Simulation summary

We ran r²SCAN on MgGa5 (space group C2/m) and found that its density of states within about 0.2 eV of the Fermi level is 0.327 states/eV per atom.
When the (100) surface of ZrMoN (space group P4/nmm) (8.0 Å film) is calculated with SCAN+rVV10, the density of states within about 0.2 eV of the Fermi level is 0.658 states/eV per atom.
We ran r2SCAN+rVV10 on Mn3Co4Ga (space group I4/mmm) and found that its density of states within about 0.2 eV of the Fermi level is 0.689 states/eV per atom, its spin polarisation near the Fermi level is 60.73 % and its largest spin moment on one atom is 3.171 μB.
When Y3NiGa3Si2(10-10) surface (space group P-62m) (film thickness 17.6 Å) is calculated with r2SCAN+rVV10, the density of states within about 0.2 eV of the Fermi level is 0.409 states/eV per atom.
We ran MVS on Ag3Al5(1 1 0) surface (space group P4/mmm) (film thickness 10.1 Å) and found that its density of states within about 0.2 eV of the Fermi level is 0.336 states/eV per atom.
When the (100) surface of Zr2Co2Al (space group Immm) (6.0 Å film) is calculated with HSE06, the density of states within about 0.2 eV of the Fermi level is 0.721 states/eV per atom.
We ran HSE06 on Sn2HgBi2(1 0 0) surface (space group P4/mbm) (film thickness 4.3 Å) and found that its density of states within about 0.2 eV of the Fermi level is 0.071 states/eV per atom.
We ran SOGGA on the (110) surface of Zr3Fe2Ir (space group P4/mmm) (9.0 Å film) and found that its density of states within about 0.2 eV of the Fermi level is 1.033 states/eV per atom, its spin polarisation near the Fermi level is -37.02 % and its largest spin moment on one atom is 1.746 μB.
We ran r²SCAN on Ir4Co(1 1 0) surface (space group I4/m) (film thickness 4.2 Å) and found that its density of states within about 0.2 eV of the Fermi level is 1.439 states/eV per atom, its spin polarisation near the Fermi level is -16.85 % and its largest spin moment on one atom is 2.046 μB.
We ran HSE06 on Sc5FeZn4(1 1 0) surface (space group P4/mmm) (film thickness 4.6 Å) and found that its density of states within about 0.2 eV of the Fermi level is 0.834 states/eV per atom.
When Nb2PtGa3(10-10) surface (space group P6_3/mmc) (film thickness 13.4 Å) is calculated with r²SCAN, the density of states within about 0.2 eV of the Fermi level is 0.509 states/eV per atom.
When BaPtAl2 (space group R3m) is calculated with rMS-RPBEl, the density of states within about 0.2 eV of the Fermi level is 0.733 states/eV per atom and the mean Fermi velocity is 3.431 10⁵ m/s.
When a (001) slab of ScPdGa (thickness ≈ 8 Å, In substituted for the outermost Ga) is calculated with HSE06, the density of states within about 0.2 eV of the Fermi level is 0.551 states/eV per atom.
When Y5AuSe4(1 0 0) surface (space group I4/m) (film thickness 13.6 Å) is calculated with PBEsol, the density of states within about 0.2 eV of the Fermi level is 0.536 states/eV per atom.
When RuNi5(0 1 0) surface (space group Pmmn) (film thickness 7.5 Å) is calculated with r²SCAN, the density of states within about 0.2 eV of the Fermi level is 0.940 states/eV per atom, the spin polarisation near the Fermi level is -52.92 % and the largest spin moment on one atom is 1.498 μB.
We ran SCAN+rVV10 on SrSnS2F(1 0 0) surface (space group P4/nmm) (film thickness 3.9 Å) and found that its density of states within about 0.2 eV of the Fermi level is 0.675 states/eV per atom.